Computed values

Calculations on an O atom (neighbours Ga at 1.82 Å (which has 4 O), In at 2.04 Å (5 O), In at 2.26 Å (4 O); 3.21 Å from the defect) at an O vacancy (charge 0; the missing O was bonded to 2 In and 1 Ga; nearest metals In at 1.9 Å, In at 2.0 Å, Ga at 2.9 Å, Zn at 3.9 Å and Zn at 4.0 Å) in a-InGaZnO$_{4}$ at a low density of 5.53 g/cm³ with DFT (r2SCAN) (remark: not checked against measurements; a learned potential made the glass; with the core hole its sign may differ) yield an initial-state O 1s binding-energy shift (relative to its element's mean in the defect-free film) of -0.46 eV and an initial-state O 1s binding-energy shift (relative to the same atom without the defect) of -0.43 eV.
Calculations on H_i near the pseudomorphic Si$_{0.5}$Ge$_{0.5}$/Si(001) interface (4.2 Å from interface 1 inside Si$_{0.5}$Ge$_{0.5}$, charge-dependent bonding: 2 Si at +1, 1 Si at -1) with DFT (r2SCAN) (remark: one site in one model; shallow levels aren't counted) yield a stable charge with the Fermi level at the VBM of Si0.5Ge0.5 of 1 e and a stable charge with the Fermi level at the CBM of Si0.5Ge0.5 of -1 e.
With r²SCAN on PBEsol geometries, we obtain for amorphous solid W$_{65}$O$_{35}$ (melt-and-quench method) (remark: its elements have begun to separate, so it may depend on the cell's size; not fully relaxed; a learned potential made the glass) a density of states at the Fermi level of 0.43 states/(eV atom).
With PBEsol ΔSCF on r²SCAN+rVV10 geometries, we obtain for a C atom (in C2H6N; bonded to 3 H and N; one of 2 alike) of reacted SiMe2(NMe2)2 (split into C4H12NSi (on Ge and Si) and C2H6N (on Si)) on bare Si0.5Ge0.5(100), with buckled dimers (p(2×2)) (coverage 0.82 per nm²) (remark: its lab check passed, but had no case like this; one random arrangement of the alloy; other products may be lower) a core-level C 1s binding energy (from the vacuum level of the adsorbate-free surface, calibrated to one measured line) of 290.27 eV.
Calculations on substitutional Mo on the Hf site (Mo$_\text{Hf}$) in monoclinic HfO$_{2}$ (P2$_{1}$/c, monoclinic) (net magnetization 1 μB (q = +1), 2 μB (q = 0)) with DD-r²SCAN (remark: the host also self-traps holes; such barriers missed their lab check, and real ones can be far lower) yield a Marcus capture barrier (hole capture at charge 0) of 0.79 eV.
Calculations on the reaction MoHCp(CO)3* + O* → MoH(cyclo[CCHCHCHCH])(CO)3* + OH* on Mo(110) with r²SCAN+rVV10//rev-vdW-DF2 (remark: the same calculation in rev-vdW-DF2 missed its lab check; a much lower path may exist) yield an activation barrier from the separately adsorbed reactants of 3.17 eV.
With r²SCAN with semicore states, we obtain for an In atom (bonded to 6 O at 2.06 to 2.53 Å) in In$_{2}$O$_{3}$ with an amorphous structure (pristine, quenched model 4) (remark: such values missed their lab check, which had only other elements; a learned potential made the glass) a quadrupole coupling C_Q of ¹¹⁵In of 248 MHz.
Calculations on extra H atom at an interstitial site near the amorphous SiO$_{2}$/amorphous InGaZnO$_{4}$ interface (0.6 Å inside a-SiO$_{2}$ from interface 2, coordinated by 1 O (q = +1) or 1 Si (q = -1)) with TASK (remark: one site in one model; shallow levels aren't counted; its depth differs with its charge) yield a stable charge with the Fermi level at the VBM of amorphous InGaZnO4 of 1 e and a stable charge with the Fermi level at the CBM of amorphous InGaZnO4 of -1 e.
With DD-RSH-CAM, we obtain for substitutional C on the Al site (C$_\text{Al}$) in aluminum arsenide (AlAs) (remark: this method missed its lab check) a transition level above valence band (+1/0) of 1.37 eV, a transition level below conduction band (+1/0) of 0.86 eV, a transition level above valence band (0/-1) of 1.79 eV and a transition level below conduction band (0/-1) of 0.44 eV.
With PBE0-D3(BJ)//ωB97X-D3(BJ), we obtain for the gas-phase dissociative electron attachment e⁻ + Rh(hfac)(C2H4) → Rh(hfac)⁻ + C2H4 (hfac: hexafluoroacetylacetonato) (remark: not checked against measurements) a thermochemical threshold energy at 0 K of 0.13 eV.
Calculations on an In atom (with a share of the trapped electrons; neighbours O at 2.12, 2.14, 2.27 and 2.38 Å; nearest metal Zn at 2.61 Å; 5.52 Å from the defect) at interstitial H (charge -1; as a hydroxyl; nearest metals In at 2.3 Å, Zn at 2.4 Å, Zn at 2.6 Å, In at 2.7 Å and Zn at 2.7 Å) in amorphous oxide of In and Zn in the atomic ratio 1:3 with HSE06 on r²SCAN geometries (remark: such values missed their lab check, which had only other elements; a learned potential made the glass; it may ionize in a larger cell; metals trap two of the electrons, and in HSE06 such forms are almost never as stable as charge +1) yield a quadrupole coupling C_Q of ¹¹⁵In of -247 MHz and a field-gradient asymmetry η of 0.62.
With transition-state theory on ωB97M-V//r²SCAN+rVV10, we obtain for the reaction O-AlMe2* + H2O → O-AlMe(OH)* + CH4 (co-reactant's ligand exchange; following O-H* + AlMe3 → O-AlMe2* + CH4; the grafted Al is bonded to one O and one OH of the surface) on hydroxylated α-Al2O3(0001), with 15.3 bridging OH per nm² (1.37 nm² cell) (remark: r2SCAN+rVV10 missed its lab check on barriers) a log10 of the rate of crossing the barrier in s⁻¹ (from the gas at 1 Torr, per free site, 100 °C) of 2.0, a log10 of the rate of crossing the barrier in s⁻¹ (from the gas at 1 Torr, per free site, 200 °C) of 1.8, a log10 of the rate of crossing the barrier in s⁻¹ (from the gas at 1 Torr, per free site, 300 °C) of 1.8, a log10 of the rate of crossing the barrier in s⁻¹ (from the gas at 1 Torr, per free site, 400 °C) of 1.8, a log10 of the rate constant of crossing the barrier in s⁻¹ (from the adsorbed state, 100 °C) of 4.3 and a log10 of the rate constant of crossing the barrier in s⁻¹ (from the adsorbed state, 200 °C) of 5.8.
With hybrid DFT (HSE06), we obtain for substitutional Hf on the Ga site (Hf$_\text{Ga}$) in gallium phosphide (GaP) (defect charge of +1) (remark: from a small supercell, whose images affect the defect strongly) a distance from Hf to P (the 4 nearest P) of 2.49 Å and a stretching force constant between Hf and P (the 4 nearest P) of 9.8 eV/Å².
With ωB97M-V/SMD//B3LYP-D4 with no outer waters, we obtain for the aqueous conversion of [ZrF4(H2O)4] (dodecahedral, singlet) to [ZrF4(H2O)2] (octahedral, singlet) (balanced by liquid water) (remark: not checked against measurements) a standard Gibbs energy change at 25 °C of -24.8 kJ/mol.
Calculations on Rh_Si-V_Si pair in rhodium silicide (Rh$_{2}$Si) (Pnma, orthorhombic) with DFT (PBEsol) (remark: the same calculation in r2SCAN missed its lab check on diffusion in compounds) yield an effective formation energy (stoichiometric crystal at 300 °C) of 3.15 eV.
Calculations on a freestanding (111)-oriented Hf$_{0.5}$Zr$_{0.5}$O$_{2}$ thin film 3 cation layers thick, cut from the ferroelectric orthorhombic Pca2_1 phase (polar axis c, Hf and Zr in alternate planes, in-plane lattice relaxed, with areas as cut, bare) with r²SCAN on r²SCAN+rVV10 geometries (remark: not checked against measurements; includes the effect of the field from its faces' net charge) yield an excess energy per surface area (mean of both faces, relative to the crystal) of 1.298 J/m² and an energy relative to the bulk monoclinic (P21/c) phase of 667.3 meV per cation.
With r²SCAN + SOC, we obtain for the Pt-In compound PtIn$_{2}$ (Fm-3m, cubic) (remark: not checked against measurements) a Fermi surface area summed over both spins of 31.2 Å⁻², a mean Fermi velocity of 11.7 ×10⁵ m/s and a density of states at the Fermi level of 0.372 states/(eV atom).
With scalar-relativistic r²SCAN, we obtain for an isolated neutral Rb–Pd atom pair (lowest-energy electronic solution found, classical scattering integral over the repulsive part of the pair potential, Rb impact on Pd at rest, energy as E$_{lab}$) (remark: not checked against measurements) a nuclear stopping cross section (at 180 eV) of 413 eV Å², a nuclear stopping cross section (at 541 eV) of 808 eV Å², a nuclear stopping cross section (at 1803 eV) of 1530 eV Å² and a nuclear stopping cross section (at 5409 eV) of 2400 eV Å².
With r²SCAN on HSE06 geometries, we obtain for the Al–vacancy complex (Al$_\text{Ga}$–V$_\text{Ga}$) in gallium nitride (GaN) (charge -1, spin 1, about C1 symmetry, nucleus: Al with 4 N at 1.80 to 1.92 Å, part of the defect, 3.87 Å from the atom with the most spin) (remark: the isotropic part lacks core polarization) an isotropic ²⁷Al hyperfine coupling a of -2.62 MHz and an axial ²⁷Al hyperfine coupling b (A∥ = a + 2b) of 0.19 MHz.
Calculations on the dissociation of adsorbed CH$_{3}$CH$_{2}$CH to adsorbed CH$_{3}$CH$_{2}$C and H on Sc/Si-terminated ScSi(010) (unit cell with c < a < b) with optB88-vdW//rev-vdW-DF2 (remark: the same calculation in rev-vdW-DF2 missed its lab check; the program warned about an electronic state) yield an activation barrier from the adsorbed reactant of 0.88 eV.
Calculations on the Li–vacancy complex (Li$_\text{Zn}$–V$_\text{O}$) in zinc oxide (ZnO) (defect charge of +1) with DFT (r2SCAN) (remark: such values missed their lab check, which had only other elements) yield an initial-state Zn 2p binding-energy shift from the perfect crystal (one atom 3.0 Å from the defect's centre, the lower in value of 2 sorts there) of 0.30 eV, an initial-state Zn 2p binding-energy shift from the perfect crystal (mean over 2 atoms 3.0 Å from the defect's centre, the higher in value of 2 sorts there) of 1.60 eV, an initial-state Zn 2p binding-energy shift from the perfect crystal (one atom 3.1 Å from the defect's centre) of 1.37 eV, an initial-state Zn 2p binding-energy shift from the perfect crystal (mean over 3 atoms 3.3 Å from the defect's centre) of 0.16 eV, an initial-state Zn 2p binding-energy shift from the perfect crystal (mean over 2 atoms 3.7 Å from the defect's centre) of 0.13 eV and an initial-state Zn 2p binding-energy shift from the perfect crystal (mean over 2 atoms 3.9 Å from the defect's centre) of 0.14 eV.
Calculations on the Ti-Cl pair (Ti on Cu's site and Cl on Cu's site) in Cu (Fm-3m) (108-site supercell, 2.35 Å apart, on lattice sites 2.53 Å apart, sharing 4 host neighbours) with RPBE on rescaled r²SCAN geometries (remark: the same calculation in r2SCAN missed its lab check on indium's pairs in Cu and Ag) yield a binding energy (positive if they attract) of 0.249 eV.
With r²SCAN+rVV10, we obtain for a neutral Al atom on Si's site in clean Si(001)-(2×1) with its surface layer replaced by Sb (lateral cell area of 2.36 nm²) (remark: this method missed its lab check) a segregation energy from the ninth atomic layer to the second atomic layer (negative if favourable) of -0.48 eV, a segregation energy from the ninth atomic layer to the third atomic layer (between the dimer rows) (negative if favourable) of -0.33 eV, a segregation energy from the ninth atomic layer to the fourth atomic layer (between the dimer rows) (negative if favourable) of -0.19 eV, a segregation energy from the ninth atomic layer to the fourth atomic layer (under a dimer row) (negative if favourable) of 0.11 eV and a segregation energy from the ninth atomic layer to the sixth atomic layer (negative if favourable) of -0.02 eV.
With PBEsol on r²SCAN geometries, we obtain for Mg diffusion by exchange with a vacancy in titanium silicide (TiSi$_{2}$) (Fddd, orthorhombic) (substitutional on the Si site, paired with a Si vacancy, a < b < c setting, chemical potentials limited by the elemental phases or spontaneous vacancy formation, competing compounds neglected) (remark: the same calculation in r2SCAN missed its lab check; diffusion in real samples may be far faster) an activation energy of diffusion with equilibrium vacancies (Ti-rich) of 2.57 eV and an activation energy of diffusion with equilibrium vacancies (Si-rich) of 3.57 eV.